Calculated properties

Compound & System & Functional & Remark & ¹¹⁵In nuclear quadrupole coupling constant (C_Q) [MHz] & η$_Q$ \\
\hline
reduced-density amorphous InGaZnO$_4$ (ρ = 5.53 g cm⁻³) & In atom (with a share of the trapped electrons; neighbours O at 2.12, 2.18, 2.25 and 2.41 Å; nearest metal In at 2.84 Å; 1.97 Å from the defect) at an O vacancy holding one H (charge -1; as H on metal; the missing O was bonded to 4 In; nearest metals In at 1.9 Å, In at 2.0 Å, In at 2.5 Å, In at 2.7 Å and Ga at 3.6 Å) & HSE06 on r²SCAN geometries & such values missed their lab check, which had only other elements; a learned potential made the glass; metals trap two of the electrons, and in HSE06 such forms are almost never as stable as charge +1; includes a lasting rearrangement of the glass & -279 & 0.86 \\